RhGe on InAlP2(001) by DFT-r2SCAN → interface energy 0.80 J/m²